{"formula": "monoclinic LiBaPb2", "sg": "P21/m", "xc": "r2SCAN meta-GGA", "calculated E_gap with SO coupling [eV]": 0.00}
{"formula": "trigonal Pt2InSe3", "sg": "P-3m1", "xc": "HSE06 hybrid DFT", "calculated E_gap with SO coupling [eV]": 0.00}
{"formula": "La3MgIr", "sg": "P-1", "xc": "r2SCAN meta-GGA", "calculated E_gap with SO coupling [eV]": 0.00}
{"formula": "tetragonal RbTlTe2Se4", "sg": "I-42m", "xc": "HSE06 hybrid DFT", "calculated E_gap with SO coupling [eV]": 0.00}
{"formula": "monoclinic FeAuSb4", "sg": "P2/m", "xc": "r2SCAN meta-GGA", "calculated E_gap with SO coupling [eV]": 0.00}
{"formula": "orthorhombic Sn2TeSe2", "sg": "Immm", "xc": "HSE06 hybrid DFT", "calculated E_gap with SO coupling [eV]": 0.00}
{"formula": "LaAuGa4", "sg": "P21/m", "xc": "r2SCAN meta-GGA", "calculated E_gap with SO coupling [eV]": 0.00}
{"formula": "hexagonal ScRhSn", "sg": "P63/mmc", "xc": "r2SCAN meta-GGA", "calculated E_gap with SO coupling [eV]": 0.00}